We ran HISS on an O vacancy with added NH near the interface of amorphous La2O3 on amorphous SiO2 (1.8 Å into the amorphous La2O3 from interface 1) (remark: one site in one model; a metastable level in HSE06; the passivant doesn't stay bonded at the defect; includes a wider rearrangement of the stack; an unsure charge correction; the same calculation in HSE06 missed its lab check) and found that its transition level above valence band of amorphous La2O3 (+6/+5) is 2.38 eV, its transition level above valence band of amorphous La2O3 (+5/+4) is 2.19 eV, its transition level above valence band of amorphous La2O3 (+4/+3) is 2.84 eV, its transition level above valence band of amorphous La2O3 (+3/+2) is 2.93 eV and its transition level above valence band of amorphous La2O3 (+2/+1) is 3.64 eV.